DFT results

| Crystal | Space group | Case | Functional | Remark | Electron affinity [eV] |
|---|---|---|---|---|---|
| tetragonal AgCd<sub>2</sub>GaS<sub>4</sub> | I-42m | (100) surface plane, 14.4 Å film | DFT-HSE06 | - | 4.87 |
| Ge<sub>4</sub>SSe<sub>3</sub> | - | Te at the Se position (Te<sub>Se</sub>) (site 1 of 2) in a sheet, 16.7% Te | DFT-PBEsol | - | 3.40 |
| Ag2SnS2Se | Cmc21 | (100) surface, 18.3 Å film | DFT-PBEsol | - | 4.72 |
| monoclinic AgGaP<sub>2</sub>S<sub>6</sub> | C2 | nanosheet, 1 layer | TASK | - | 3.79 |
| In3Ga2P5 | I-4m2 | (100) surface, 8.0 Å film | DFT-HSE06 | - | 3.73 |
| rhombohedral Bi<sub>2</sub>SSe<sub>2</sub> | R3m | nanosheet, 2 layers | r²SCAN+D3(BJ) | doubtful | 5.55 |
| NiSe<sub>2</sub> | - | nanosheet | DFT-HSE06 | - | 4.57 |
| Ba<sub>4</sub>CaTe<sub>5</sub> | - | slab cut parallel to the (11-20) plane, about 10 Å thick ({110} on the underlying cubic axes), with Sr for the outermost Ba | HISS | - | 2.44 |